DFT results

Compound  Space group  Case  Theory  Remark  Result  experiment
PbCd23Be6Se30  P1  -  HSEsol  -  energy of formation -0.7 eV/atom  -
Nb2Cr2C3  C2/m  (31-1) surface  r2SCAN+rVV10  -  surface energy 2.2 J/m2  -
CdSbAs  P3m1  -  r2SCAN+rVV10  -  volume 24 Å³/atom  -
IrSi29N40  P1  (001) surface  DFT-r2SCAN  -  surface energy 2.4 J/m2  -
Bi2MgMnO6  R3  -  r2SCAN+U  -  shear modulus 61 GPa; Young's modulus 155 GPa  -
Ca3CTe  Pm-3m  -  DFT-r2SCAN  -  bulk modulus 47 GPa  -
rock-salt LuBi  Fm-3m  -  r2SCAN+rVV10  -  density 10.87 g/cm³; energy above competing phases -300 meV/atom; cohesive energy 4.50 eV/atom; states at Fermi level 0.11 per eV per atom  -
14H-silicon carbide  P3m1  (11-21) surface  DFT-r2SCAN  may be polar  surface energy 3.3 J/m2  SiC (phase not stated): mean surface energy 2.8 J/m² (ceramic)